r2SCAN+U+rVV10 predicts that trigonal Cs₃AgCo₂Br₈ (cesium silver cobalt bromide) in P3̄m1 has a silver electric field gradient (Vzz) of -1.13 ×10²¹ V/m², an EFG asymmetry parameter η at the Ag site of 0.11, a cobalt electric field gradient (Vzz) of 0.63 ×10²¹ V/m², an EFG asymmetry parameter η at the Co site of 0.05, a magnitude of e²qQ/h at the Co site of 6.38 MHz and a highest zero-field quadrupole resonance frequency of the Co nuclei of 1.37 MHz.
DFT (r2SCAN) gives tetragonal intermetallic SrMg₂In₂ in I4/mmm a strontium electric field gradient (Vzz) of 2.58 ×10²¹ V/m², an EFG asymmetry parameter η at the Sr site of 0.00, a magnitude of e²qQ/h at the Sr site of 19.0 MHz, a highest zero-field quadrupole resonance frequency of the Sr nuclei of 3.17 MHz, a magnesium electric field gradient (Vzz) of -0.44 ×10²¹ V/m² and an EFG asymmetry parameter η at the Mg site of 0.00.
DFT (r2SCAN) gives tetragonal Sc₂ZrRh₅Ge₂ (scandium zirconium rhodium germanide) in P4/mbm a scandium electric field gradient (Vzz) of -1.02 ×10²¹ V/m², an EFG asymmetry parameter η at the Sc site of 0.83, a magnitude of e²qQ/h at the Sc site of 5.43 MHz, a highest zero-field quadrupole resonance frequency of the Sc nuclei of 1.08 MHz, a zirconium electric field gradient (Vzz) of -1.80 ×10²¹ V/m² and an EFG asymmetry parameter η at the Zr site of 0.00.
DFT (r2SCAN) gives orthorhombic LaZnZr₂N₄ (lanthanum zinc zirconium nitride) in Cmcm a lanthanum electric field gradient (Vzz) of 6.34 ×10²¹ V/m², an EFG asymmetry parameter η at the La site of 0.03, a magnitude of e²qQ/h at the La site of 31.6 MHz, a highest zero-field quadrupole resonance frequency of the La nuclei of 6.77 MHz, a zinc electric field gradient (Vzz) of -0.51 ×10²¹ V/m² and an EFG asymmetry parameter η at the Zn site of 0.83.
r2SCAN+rVV10 gives monoclinic Ba₃CuU₂S₉ (barium copper uranium sulfide) in Cm a copper electric field gradient (Vzz) of 10.1 ×10²¹ V/m², an EFG asymmetry parameter η at the Cu site of 0.04, a magnitude of e²qQ/h at the Cu site of 53.9 MHz and a highest zero-field quadrupole resonance frequency of the Cu nuclei of 27.0 MHz.
DFT (r2SCAN) predicts that CaTaRh2 in P4/mmm has a calcium electric field gradient (Vzz) of -3.94 ×10²¹ V/m², an EFG asymmetry parameter η at the Ca site of 0.00, a magnitude of e²qQ/h at the Ca site of 3.88 MHz, a highest zero-field quadrupole resonance frequency of the Ca nuclei of 0.832 MHz, a tantalum electric field gradient (Vzz) of 3.14 ×10²¹ V/m² and an EFG asymmetry parameter η at the Ta site of 0.00.
r2SCAN+rVV10 gives triclinic C₁₀H₂₄Br₆Ga₂P₂ in P1̄ a gallium electric field gradient (Vzz) of -3.36 ×10²¹ V/m², an EFG asymmetry parameter η at the Ga site of 0.43, a magnitude of e²qQ/h at the Ga site of 13.9 MHz, a highest zero-field quadrupole resonance frequency of the Ga nuclei of 7.17 MHz, a phosphorus electric field gradient (Vzz) of -3.54 ×10²¹ V/m² and an EFG asymmetry parameter η at the P site of 0.57.
DFT (r2SCAN) gives orthorhombic intermetallic LaNiAg₂ in Cmcm a lanthanum electric field gradient (Vzz) of 4.64 ×10²¹ V/m², an EFG asymmetry parameter η at the La site of 0.59, a magnitude of e²qQ/h at the La site of 23.1 MHz, a highest zero-field quadrupole resonance frequency of the La nuclei of 4.77 MHz, a nickel electric field gradient (Vzz) of 8.05 ×10²¹ V/m² and an EFG asymmetry parameter η at the Ni site of 0.01.
DFT (r2SCAN) gives monoclinic Cr₅C₂ (chromium carbide) in C2/c a carbon electric field gradient (Vzz) of -0.67 ×10²¹ V/m² and an EFG asymmetry parameter η at the C site of 0.85.
DFT (r2SCAN) gives rhombohedral Ni₃Pd₃S₈ (nickel palladium sulfide) in R3̄m a nickel electric field gradient (Vzz) of -1.37 ×10²¹ V/m², an EFG asymmetry parameter η at the Ni site of 0.76, a magnitude of e²qQ/h at the Ni site of 5.38 MHz and a highest zero-field quadrupole resonance frequency of the Ni nuclei of 2.94 MHz.
r2SCAN+rVV10 gives tetragonal Fr₅PdO₂Se in P4/mmm an oxygen electric field gradient (Vzz) of 2.67 ×10²¹ V/m², an EFG asymmetry parameter η at the O site of 0.00, a magnitude of e²qQ/h at the O site of 1.65 MHz, a highest zero-field quadrupole resonance frequency of the O nuclei of 0.495 MHz, a selenium electric field gradient (Vzz) of -0.71 ×10²¹ V/m² and an EFG asymmetry parameter η at the Se site of 0.00.
DFT (r2SCAN) predicts that YPt2Al2 in I4/mmm has an yttrium electric field gradient (Vzz) of 7.86 ×10²¹ V/m², an EFG asymmetry parameter η at the Y site of 0.00, an aluminum electric field gradient (Vzz) of -0.58 ×10²¹ V/m², an EFG asymmetry parameter η at the Al site of 0.00, a magnitude of e²qQ/h at the Al site of 2.05 MHz and a highest zero-field quadrupole resonance frequency of the Al nuclei of 0.615 MHz.